## 4H-silicon carbide, (P_{Si} + As_{Si}) complex, most favourable atomic arrangement for each defect charge
HSE06 results
remark: the pair may not be bound; not checked against measurements
shift of the defect formation energy on -1.5% hydrostatic volume change, q = +2, Fermi level pinned at the valence band maximum: -11 meV
shift of the defect formation energy on +1.5% hydrostatic volume change, q = +2, Fermi level pinned at the valence band maximum: 11 meV
ΔE_form (-2% biaxial strain, (001) plane, q = +2, E_F at VBM): 135 meV
ΔE_form (+2% biaxial strain, (001) plane, q = +2, E_F at VBM): 211 meV
ΔE_form (-1% strain, uniaxial stress ∥ [100], q = +2, E_F at VBM, most stable orientation): 128 meV
ΔE_form (+1% strain, uniaxial stress ∥ [100], q = +2, E_F at VBM, most stable orientation): 77 meV